{"compound": "Mn3O5(OH)", "space_group": "Cm", "method": "HSE", "largest sphere-integrated Mn moment magnitude [μB]": 3.27}
{"compound": "LaCu₇O₁₂", "space_group": "Im-3", "method": "HSE", "largest sphere-integrated Cu moment magnitude [μB]": 1.03}
{"compound": "KGeWO₅", "space_group": "C2/c", "method": "HSE", "largest sphere-integrated W moment magnitude [μB]": 0.42}
{"compound": "CaCoFeF₆", "space_group": "P4₂nm", "method": "HSE", "largest sphere-integrated Fe moment magnitude [μB]": 3.48, "largest sphere-integrated Co moment magnitude [μB]": 2.65}
{"compound": "Cs₂RbMn₂F₇", "space_group": "I4/mmm", "method": "HSE", "largest sphere-integrated Mn moment magnitude [μB]": 4.25}
{"compound": "BiCu₃O₄", "space_group": "Pm-3n", "method": "HSE", "largest sphere-integrated Cu moment magnitude [μB]": 0.52, "largest sphere-integrated O moment magnitude [μB]": 0.17}
{"compound": "CdMnV₂O₇", "space_group": "C2", "method": "HSE", "largest sphere-integrated Mn moment magnitude [μB]": 4.21}
{"compound": "CH3CeO7S", "space_group": "P41", "method": "HSE", "largest sphere-integrated Ce moment magnitude [μB]": 0.95}